In2ScGaZn2O8 in Pm; DFT (PBEsol); energy of mixing from InGaZnO4 and InScZnO4 in the R3m structure -0.840 meV/atom